Simulation summary

## Co2GaNb2Sb (I-42d), (110) surface, 8.2 Å thin film
r²SCAN results
mean nearest-neighbour (NN) spacing: 2.410 Å
extent of the slab's atomic coordinates along the surface normal: 6.781 Å
minimum distance between any two atoms: 2.352 Å

## AsCZr3 (Cmcm), (110) surface, 13.3 Å thin film
r²SCAN results
mean nearest-neighbour (NN) spacing: 2.345 Å
extent of the slab's atomic coordinates along the surface normal: 12.18 Å
minimum distance between any two atoms: 2.109 Å

## HgSe (Pnma), nanosheet, 3-layer
HSE06+D3 results
mean nearest-neighbour (NN) spacing: 2.565 Å
vertical height h between the lowest and highest atoms: 11.39 Å
avg. interlayer spacing: 4.360 Å

## CuFeHf2 (Fm-3m), (110) surface, 6.7 Å thin film
r²SCAN results
mean nearest-neighbour (NN) spacing: 2.680 Å
extent of the slab's atomic coordinates along the surface normal: 4.491 Å
minimum distance between any two atoms: 2.578 Å

## MgN2Sn (Pna21), (100) surface, 5.9 Å thin film
HSE results
mean nearest-neighbour (NN) spacing: 1.968 Å
extent of the slab's atomic coordinates along the surface normal: 3.930 Å
minimum distance between any two atoms: 1.953 Å

## HfFePtAl (F-43m), (110) surface, 8.7 Å film
r²SCAN results
mean nearest-neighbour (NN) spacing: 2.642 Å
extent of the slab's atomic coordinates along the surface normal: 6.737 Å
minimum distance between any two atoms: 2.596 Å

## GaIn2Te3 (I4/mmm), (100) surface, 4.3 Å thin film
r²SCAN results
mean nearest-neighbour (NN) spacing: 2.781 Å
extent of the slab's atomic coordinates along the surface normal: 4.144 Å
minimum distance between any two atoms: 2.644 Å

## Cl3IPdRb2 (Amm2), (110) surface, 8.2 Å thin film
HSE results
mean nearest-neighbour (NN) spacing: 2.605 Å
extent of the slab's atomic coordinates along the surface normal: 7.770 Å
minimum distance between any two atoms: 2.299 Å

## CuK5Sb2 (R-3m), (10-10) surface, 6.8 Å thin film
GGA-PBEsol results
mean nearest-neighbour (NN) spacing: 3.013 Å
extent of the slab's atomic coordinates along the surface normal: 6.462 Å
minimum distance between any two atoms: 2.392 Å

## Mn (R-3m), (10-11) surface, 10.6 Å film
GGA-PBEsol results
remark: doubtful
mean nearest-neighbour (NN) spacing: 2.399 Å
extent of the slab's atomic coordinates along the surface normal: 9.222 Å
minimum distance between any two atoms: 2.377 Å

## Au2MgMn, film, in (110) orientation,, thickness of about 9 Å, with substitution of the outermost Mg by Cd
GGA-PBEsol results
mean nearest-neighbour (NN) spacing: 2.726 Å
vertical height h between the lowest and highest atoms: 7.026 Å
nearest-neighbor distance between a substituted site and the rest of the film: 2.832 Å

## Al6MoNb (C2/m), (010) surface, 5.8 Å thin film
r²SCAN results
mean nearest-neighbour (NN) spacing: 2.640 Å
extent of the slab's atomic coordinates along the surface normal: 3.912 Å
minimum distance between any two atoms: 2.552 Å